Simulation summary

According to HSE06 on r2SCAN+rVV10 geometries, an isolated slab with 5 metal-atom layers built from bulk antipolar Pbca ZrO2 in the (100) orientation (indices based on a 10.1 × 5.3 × 5.1 Å unit cell, bare surfaces) (remark: not checked against measurements; it may have no barrier to the lower form; only metastable; the k-mesh can miss a band edge) has an ionisation energy (face with the higher vacuum level) of 8.11 eV, an ionisation energy (face with the lower vacuum level) of 8.01 eV, an electron affinity (face with the higher vacuum level) of 3.25 eV, an electron affinity (face with the lower vacuum level) of 3.16 eV and a theoretical band gap (counting any surface states) of 4.85 eV. At the HSE06 on r2SCAN+rVV10 geometries level, a free-standing (101) film of 4 cation layers cut from polar orthorhombic (Pca21) HfO2 (polar axis c, bare) (remark: this method missed its lab check; the k-mesh can miss a band edge) shows an ionisation energy (from the bulk band edge, polarization's positive face) of 6.60 eV and an ionisation energy (from the bulk band edge, polarization's negative face) of 7.80 eV. According to HSE06 on r2SCAN+rVV10 geometries, a freestanding (100)-oriented monoclinic Hf0.5Zr0.5O2 (P21/c) thin film with a thickness of 6 cation layers (alternating Hf and Zr planes, 1 × (2 N substituted for 3 O) per 27 Å² cell on each surface) (remark: not checked against measurements; the k-mesh can miss a band edge) has an ionisation energy (mean of both faces) of 6.12 eV, an electron affinity (mean of both faces) of 2.36 eV and a theoretical band gap (counting any surface states) of 3.76 eV.